Calculations on a Ga dopant on a Pt site in FeSi-type AlPt (1 in every 16 substituted) with DFT-r2SCAN yield a ΔE_sub of 2.48 eV.